When an ordered monolayer of the carboxylic acid C5H10O2 (R-COOH → RCOO* + H*, R = butyl, H* on a surface anion) on clean wz-ZnO(101̄0) surface is calculated with rev-vdW-DF2 (remark: not checked against measurements; a small difference, which magnifies errors), the reaction energy per additional molecule as coverage goes from 2.98 to 3.98 nm⁻² (negative if favourable) is -1.6 eV and the reaction energy per additional molecule as coverage goes from 3.98 to 4.47 nm⁻² (negative if favourable) is -1.1 eV.

When an ordered monolayer of the sulfonic acid C8H18O3S (R-SO3H → RSO3* + ½ H2, R = octyl) on bare Ir(111) is calculated with BEEF-vdW on rev-vdW-DF2 geometries (remark: not checked against measurements; a thicker slab probably binds a little more strongly; a small difference, which magnifies errors), the reaction energy per additional molecule as coverage goes from 3.93 to 4.49 nm⁻² (negative if favourable) is -0.7 eV and the reaction energy per additional molecule as coverage goes from 4.49 to 5.24 nm⁻² (negative if favourable) is 1.4 eV.